Calculated properties

compound  system  method  remark  energy change on moving the solute from a substitutional site in bulk RuAl to the segregation site [eV]
phosphorus on Ru sites in the RuAl(110) / Ta-terminated WC-type TaN(0001) coincidence interface  substituting on the most compressed Ru site, one solute atom per 1.51 nm², matched at 6:10 surface cells, rotated by 24.7°, TaN strained by 1.6% and -0.5%  r2SCAN meta-GGA  not checked against measurements; an idealized interface, with no sites tried inside the TaN; a lower, rearranged form isn't counted  0.27
Al substituting for Ru at the Σ5 (210)[001] symmetric tilt grain boundary in CsCl-type RuAl  substituting for Ru 2.8 Å from the boundary plane, one antisite atom per 1.19 nm²  r2SCAN meta-GGA  not checked against measurements  -0.15
Cu substituting for Al at the coincidence interface of RuAl(110) with Ti(0001)  substituting on the most compressed Al site, one solute atom per 1.26 nm², matched at 10:18 surface cells, rotated by 5.3°, Ti strained by -2.2% and -4.2%  r2SCAN meta-GGA  not checked against measurements; an idealized interface, with no sites tried inside the Ti; a lower structure may exist; a lower, rearranged form isn't counted  -0.09